First-principles data

[ωB97X-D3(BJ)] intermediate in the gas-phase ligand-exchange reaction Ti(CH3)3I + Al(CH3)3 → Ti(CH3)4 + Al(CH3)2I, singlet state, off-pathway, with both old and new bonds present: distance between the Al and I atoms that become bonded in the reaction = 2.62 Å, Mayer bond order for the aluminum–iodine bond established in the course of the reaction = 0.59
[ωB97X-D3(BJ)] the reactant complex of the gas-phase ligand exchange NbI5 + Al(C2H5)3 → Nb(C2H5)I4 + Al(C2H5)2I, singlet: distance between the Al and I atoms that become bonded in the reaction = 2.83 Å, Mayer bond order for the aluminum–iodine bond established in the course of the reaction = 0.37